tetragonal RbKBrI [#123] (-1.6% biaxial strain in the (110) plane) was studied in GGA-PBEsol, where its strain normal to the (110) plane equals 0.381 %.

Mn3CoGa4 [P4/mmm] (+2% biaxial strain in the (110) plane) was studied in GGA-PBEsol, where its strain normal to the (110) plane equals -1.966 %.